DFT results

transition-state theory on RPBE gives C/Al(100) (single adatom) (remark: the same calculation in r2SCAN+rVV10 missed its lab check on barriers; the prefactor is assumed, and may be tenfold off) a rate constant k_hop(25 °C) per path, easiest direction of 67 s⁻¹, a rate constant k_hop(100 °C) per path, easiest direction of 13000 s⁻¹, a rate constant k_hop(250 °C) per path, easiest direction of 6.1e+06 s⁻¹ and a rate constant k_hop(400 °C) per path, easiest direction of 1.9e+08 s⁻¹.

transition-state theory on RPBE with PBEsol's prefactor gives Mo/Pt(111) (single adatom, 3% biaxial tensile strain) (remark: not checked against measurements) a rate constant k_hop(25 °C) per path, easiest direction of 610 s⁻¹, a rate constant k_hop(100 °C) per path, easiest direction of 61000 s⁻¹, a rate constant k_hop(250 °C) per path, easiest direction of 1.2e+07 s⁻¹ and a rate constant k_hop(400 °C) per path, easiest direction of 2.1e+08 s⁻¹.

transition-state theory on r²SCAN+rVV10 gives Nb/Rh(100) (single adatom) (remark: this method missed its lab check on barriers; the adatom is metastable, as it's lower once it enters or rearranges the surface; the program warned about an electronic state) a rate constant k_hop(25 °C) per path, easiest direction of 1.3e-06 s⁻¹, a rate constant k_hop(100 °C) per path, easiest direction of 0.0059 s⁻¹, a rate constant k_hop(250 °C) per path, easiest direction of 90 s⁻¹ and a rate constant k_hop(400 °C) per path, easiest direction of 19000 s⁻¹.

transition-state theory on RPBE with r²SCAN+rVV10's prefactor predicts that isolated Mn(ads) on biaxially strained Ta(110) (ε = −1.5%, compressive) (remark: not checked against measurements) has a rate constant k_hop(25 °C) per path, easiest direction of 2.1e+07 s⁻¹, a rate constant k_hop(100 °C) per path, easiest direction of 2.2e+08 s⁻¹, a rate constant k_hop(250 °C) per path, easiest direction of 3.2e+09 s⁻¹ and a rate constant k_hop(400 °C) per path, easiest direction of 1.4e+10 s⁻¹.

transition-state theory on PBEsol with r²SCAN+rVV10's prefactor gives a single Al adatom on monolayer h-BN (remark: the same calculation in r2SCAN+rVV10 missed its lab check on barriers; only a scale, as the barrier is under 3 kT) a rate constant k_hop(25 °C) per path, easiest direction of 1.6e+11 s⁻¹, a rate constant k_hop(100 °C) per path, easiest direction of 2.4e+11 s⁻¹, a rate constant k_hop(250 °C) per path, easiest direction of 3.9e+11 s⁻¹ and a rate constant k_hop(400 °C) per path, easiest direction of 5e+11 s⁻¹.